| crystal | space group | case | functional | remark | result |
|---|---|---|---|---|---|
| tetragonal Ag7Sb | P4/mmm | - | r2SCAN+rVV10 | - | formation energy 0.03 eV atom⁻¹ |
| monoclinic GaAlBN3 | P21 | - | DFT (r2SCAN) | - | formation energy -1.16 eV atom⁻¹ |
| cubic HfIrBe4 | F-43m | - | DFT (r2SCAN) | - | formation energy -0.52 eV atom⁻¹ |
| orthorhombic Mn(N2H4)(SO4) | Pccn | - | derived from the RPA on the spins' coupling (on r2SCAN+U's orbitals) | too small to rank the orders | EFM − E_AFM for the lowest antiparallel configuration (RPA) 3 meV per magnetic atom |
| orthorhombic MnFe2B2 | Cmmm | (111) facet | DFT (r2SCAN) | - | electron work function 4.68 eV |
| Mo5NiP2 | P1 | no spin | r2SCAN+rVV10 | - | formation energy -0.38 eV atom⁻¹ |
| triclinic CuSe2 | P1 | - | r2SCAN+rVV10 | the crystal is unstable | energy released on O2 uptake 2.77 eV per molecule |
| V3PdSb3 | P63/mmc | - | r2SCAN+rVV10 | - | largest atom-resolved magnetic moment 1.91 μB; net magnetization 0.00 T; Fermi-level spin polarization magnitude 0.00 %; ferromagnetic stabilization energy relative to the lowest competing magnetic order -125 meV per magnetic atom |
| monoclinic FeMoO3 | C2/m | - | r2SCANh | - | calculated minimum vertical gap between the valence and conduction bands 1.06 eV; density 5.88 g/cm3 |
| hexagonal Ca2TaCrC2N2 | P63/mmc | - | DFT (r2SCAN) | - | largest atom-resolved magnetic moment 1.13 μB; net magnetization 0.00 T; Fermi-level spin polarization magnitude 0.00 %; ferromagnetic stabilization energy relative to the lowest competing magnetic order -97 meV per magnetic atom |
| tetragonal FrMoO3F | P4bm | (001) facet | r2SCAN+rVV10 | - | surface energy 0.39 J/m² |
| orthorhombic Zn3TiO5 | Pnma | - | the learned potential PET-MAD, at its own relaxed structure and not DFT's | - | V0 (MLIP-relaxed structure) 11.38 Å³ per atom; MLIP formation energy (MLIP-relaxed structures) -2.190 eV atom⁻¹; energy relative to competing phases from a machine-learning potential at its own optimized geometries 40 meV/atom |
| Ca3La2Fe2Nb2As2N6S | I4/mmm | - | DFT-PBEsol | - | density 5.61 g/cm3; E_compound − E_competing phases 28 meV/atom; density of states at the Fermi level 0.10 per eV per atom |
| tetragonal NaBiSn2Te4 | P4/mmm | - | r2SCAN+rVV10 | - | K0 47 GPa |
| trigonal NdZr3Ta2 | P-3m1 | - | DFT (r2SCAN) | - | density 9.48 g/cm3; E_compound − E_competing phases 310 meV/atom; density of states at the Fermi level 1.37 per eV per atom |
| TiIrO4 | Pc | - | DFT (r2SCAN) | - | atomic volume 10.6 Å³ per atom |
| orthorhombic Zn2ZrS4 | Pnnm | - | r2SCAN+rVV10 | - | formation energy -1.30 eV atom⁻¹ |
| rhombohedral YGa4N5 | R3m | - | DFT (r2SCAN) | - | formation energy -0.78 eV atom⁻¹ |
| rhombohedral MgPNS2 | R-3 | - | r2SCAN+rVV10 | - | calculated minimum vertical gap between the valence and conduction bands 3.55 eV |
| rhombohedral Li6Cd2O2(O2)3 | R3m | (0001) facet | r2SCAN+rVV10 | - | surface energy 0.83 J/m² |
| Mn4Co4BeAl5 | Cmmm | - | DFT (r2SCAN) | the magnetic order is undecided | largest atom-resolved magnetic moment 3.64 μB; net magnetization 0.12 T; Fermi-level spin polarization magnitude 9 %; ferromagnetic stabilization energy relative to the lowest competing magnetic order -38.7 meV per magnetic atom |
| tetragonal YCr | P4/nmm | - | DFT (r2SCAN) | - | density 4.81 g/cm3; E_compound − E_competing phases 229 meV/atom; crystal binding energy relative to isolated atoms 3.57 eV atom⁻¹; density of states at the Fermi level 0.61 per eV per atom |
| tetragonal Cs3NiO2 | P42/mnm | - | DFT (r2SCAN) | the magnetic order is undecided | magnetic moment per atom 0.17 Bohr magnetons per atom |
| CaY2Ag2O5 | P21/m | - | DFT (r2SCAN) | - | formation energy -2.62 eV atom⁻¹ |